First-principles data

BiLa2Te [I4_1/amd, No. 141] by r2SCAN+rVV10 -> states at Fermi level with spin-orbit coupling 0.48 per eV per atom
ZnAu2Ag [Immm, No. 71] by r2SCAN meta-GGA -> mean interband ε2 from 800 to 2500 nm 26
Ba4Te3S [Pmmm, No. 47] by r2SCAN+rVV10 -> distance to the next valence band 0.00 eV
InZnCu2 [P4/mmm, No. 123] by r2SCAN meta-GGA -> electrons per atom (filled shells, Cu 3d) 9.8, band centre from the Fermi level (filled shells, Cu 3d) -3.64 eV, electrons per atom (filled shells, Zn 3d) 10, band centre from the Fermi level (filled shells, Zn 3d) -7.95 eV, electrons per atom (filled shells, In 5s) 1.2, band centre from the Fermi level (filled shells, In 5s) -6.56 eV
Bi2GdLi2Na [P-3m1, No. 164] by r2SCAN meta-GGA -> sizes of spin moments (with spin-orbit coupling, Gd) 7.07 μB
C7H4O3Pb [P2_1/c, No. 14] by r2SCAN+rVV10 shifted to the HSE06 gap -> refractive index at long wavelengths 1.92, electronic permittivity 3.70, refractive index at 589 nm 1.99, birefringence at long wavelengths 0.164, birefringence at 589 nm 0.190, Abbe number 18
IrNi [R-3m, No. 166] by r2SCAN meta-GGA -> colour CIELAB (L*) 87, colour CIELAB (a*) 2, colour CIELAB (b*) -1, colour CIELAB (C*) 3
CoSbS3 [Pnma, No. 62] by r2SCAN meta-GGA -> hole mass (along a) 0.66 m_e, hole mass (along b) 0.70 m_e, hole mass (along c) 0.88 m_e